DFT results

Crystal	Symmetry	Functional	Remark	Mixing energy relative to ZrSe3 and TiSe3 in the P21/m structure [meV per atom]
TiZrSe6	P-1	MS1	doubtful: it includes the strain energy of another functional's geometry	8.953
Ti3ZrSe12	Cm	GFN1-xTB (tight binding)	doubtful: it includes the strain energy of another functional's geometry	-20.01